Simulation summary

With evGW@r2SCAN, we obtain for cesium tin iodide (CsSnI3) (Cmcm) a calculated lowest direct band-gap energy E_dir of 3.251 eV.
Calculations on Al5Ga2P7 (R3m) (-2% uniaxial strain parallel to [11-20]) with DFT-HSE06 yield a calculated lowest direct band-gap energy E_dir of 3.009 eV, an energy relative to the unstrained structure of 3.859 meV atom⁻¹ and a longitudinal stress in uniaxial tension (+) or compression (−) of -2.818 GPa.
With DFT-r2SCAN, we obtain for Cd2AuGaSe4 (I-42m) a calculated lowest direct band-gap energy E_dir of 0.233 eV.
With DFT-HSE06, we obtain for Hg3S6Te2Zn5 (P3m1) (-1% uniaxial strain parallel to [0001]) a calculated lowest direct band-gap energy E_dir of 0.684 eV, an energy relative to the unstrained structure of 0.695 meV atom⁻¹ and a longitudinal stress in uniaxial tension (+) or compression (−) of -0.913 GPa.
Calculations on Zn4S2SeTe (Pm) with DFT-HSE06 yield a calculated lowest direct band-gap energy E_dir of 1.657 eV and a hole effective mass mh* harmonically averaged over directions of 0.335 m₀.
With DFT-PBEsol, we obtain for HP-clinoenstatite magnesium metasilicate (+5.4% [001]/[010] shear strain) a calculated lowest direct band-gap energy E_dir of 4.669 eV. In the lab, unstrained MgSiO3 (enstatite, Pbca) shows a band gap of 8.8 eV (300 K, normal-incidence specular reflectance).
With DFT-HSE06, we obtain for CdCsLaSe3 (Cmcm) a calculated lowest direct band-gap energy E_dir of 3.051 eV.
Calculations on Pb2InNbO6 (Fm-3m) with DFT-HSE06 yield a calculated lowest direct band-gap energy E_dir of 3.722 eV and a hole effective mass mh* harmonically averaged over directions of 0.519 m₀.